## In2ZnBa5 (Pbam)
GGA-PBEsol results
ΔH_f: -0.26 eV/atom

## ordered InSe0.5S0.5 (P63mc)
MS-B86bl results
remark: doubtful: it includes the strain energy of another functional's geometry
ΔH_f: -0.47 eV/atom

## PdLa2O2 (I4/mmm)
r²SCAN+D3(BJ)-ATM results
ΔH_f: -2.67 eV/atom

## Ga3Ni2Ru (P4/mmm)
MACE-MPA-0 (machine-learned potential) results
ΔH_f: -0.37 eV/atom

## InPdPtY (F-43m)
HSE results
remark: doubtful: it includes the strain energy of another functional's geometry
ΔH_f: -1.07 eV/atom

## Rh2La (P63/mmc)
GGA-PBEsol results
ΔH_f: -0.61 eV/atom

## Rh2Ta (Pnma)
PET-OMAD-S (machine-learned potential) results
ΔH_f: -0.59 eV/atom

## AlRh4Y2Ge3 (P-4m2)
LDA results
ΔH_f: -0.94 eV/atom